Calculated properties

At the DFT (PBE) level, Na2NbSbO6 (space group R-3, rhombohedral) shows a direction-averaged hole mass m_h (harmonic mean) of 2.529 m_e.